ordinary Si–O bond in the vicinity of the interface of amorphous SiO2 on amorphous InGaZnO4 (0.4 Å into the amorphous InGaZnO4 from interface 1, total charge 0, reaction: Si-O + H2S → Si-SH + H-O) was studied in r²SCAN (remark: one path at one site in one model; not checked against measurements), where its ΔE_IS vs. neutral site + H2S(g) equals 0.81 eV, its E_TS relative to neutral site + H2S(g) equals 4.43 eV and its final-state energy relative to the isolated neutral site and gas-phase H2S equals 2.26 eV.